Computed values

Zr₁₃Zn₂ (space group P-1), (-211) facet / DFT-r2SCAN / work function: 3.95 eV
Heusler MgNi₂In, (221) facet, non-spin-polarized / DFT-PBEsol / work function: 4.05 eV
Mn2Pd3 (space group Cmmm), (011) surface / DFT-r2SCAN / work function: 4.19 eV
CeGa2Al2 (space group I4/mmm), (114) surface / DFT-r2SCAN / work function: 3.66 eV
LaVGe₃ (space group P6₃/mmc), (11-20) facet / DFT-PBEsol / work function: 4.32 eV
Ti₂Ta₄Nb₅ (space group P-1), (03-1) facet / DFT-r2SCAN / work function: 4.65 eV
Y₅Ge₃C (space group P6₃/mcm), (0001) facet / r2SCAN+rVV10 / work function: 2.55 eV
NdAg6Zn6 (space group Immm), (013) surface / DFT-r2SCAN / work function: 4.14 eV
Ti4O5 (space group I4/m), (001) surface / DFT-PBEsol / work function: 2.26 eV
Ti3Pd5 (space group P4/mmm), (110) surface / DFT-PBEsol / work function: 4.45 eV
α-ThSi2-type LaSi₂, (105) facet / DFT-r2SCAN / work function: 3.60 eV
Ca₃Pt₂Ga₂ (space group Pbcm), (110) facet / DFT-r2SCAN / work function: 3.14 eV
Ce₂Te₅ (space group Cmcm), (010) facet / r2SCAN+rVV10 / work function: 5.12 eV
TiFe₅ (space group Cmmm), (331) facet / DFT-r2SCAN / work function: 3.92 eV
ScHf₆N (space group C2/c), (20-1) facet / DFT-r2SCAN / work function: 4.36 eV
Ta₂Nb₂Pd (space group Fmmm), (115) facet / DFT-r2SCAN / work function: 4.59 eV
BiScS2 (space group P21/m), (101) surface / DFT-r2SCAN / work function: 4.67 eV
La₂Ru (space group Pnma), (010) facet / DFT-r2SCAN / work function: 2.70 eV
Hf₂IrN₂ (space group I4/mmm), (001) facet / DFT-PBEsol / work function: 2.35 eV
Hf₄C₃ (space group R-3m), (10-17) facet / DFT-PBEsol / work function: 3.88 eV
Pd₄GeSb (space group Pnma), (001) facet / RPBE / work function: 4.46 eV
CoSn-type NiIn, (30-31) facet, non-spin-polarized / DFT-r2SCAN / work function: 4.31 eV
B11 TiAu, (110) facet / DFT-r2SCAN / work function: 4.56 eV
TaZn₃ (space group Pm-3m), (111) facet / DFT-r2SCAN / work function: 4.42 eV
TlSnTe₂ (space group P-3m1), (10-13) facet / r2SCAN+rVV10 / work function: 4.54 eV
ScSnO (space group P4/nmm), (101) facet / DFT-r2SCAN / work function: 4.09 eV
TaNb₄W₄ (space group I4/mmm), (310) facet / DFT-r2SCAN / work function: 3.80 eV
MgIr₂Al (space group Fm-3m), (210) facet / DFT-r2SCAN / work function: 4.27 eV
Fe₄Co (space group I4/mmm), (112) facet / DFT-r2SCAN / work function: 4.23 eV
Mn₄Fe₃Al (space group Immm), (114) facet / DFT-r2SCAN / work function: 4.53 eV
Ti₃Nb₂Ge₃ (space group P6₃/mcm), (0001) facet / DFT-r2SCAN / work function: 3.49 eV
FeCo6In3 (space group P21/m), (010) surface / DFT-r2SCAN / work function: 4.53 eV